Simulation summary

1. Au8PbGe3 in P-4m2: r²SCAN (remark: doubtful: the cell and its end members may not have kept one structure) formation energy referenced to the Fd-3m phases of Au2Pb and Au2Ge -27.45 meV/atom